r2SCAN+rVV10 predicts that the etch step HCl(g) → Cl (on 1 Ga) + H (on 1 O) (HCl splitting its H-Cl bond, starting over Ga and O) on fluorinated β-Ga2O3(010), with 2.9 terminal F and 8.7 bridging F per nm² (1.37 nm² cell) (remark: the surface is metastable, as it has a lower form) has a Cl-H distance at the transition state (a bond that the reaction breaks) of 1.45 Å and a lower bound on the transition state's imaginary frequency of 563 cm-1.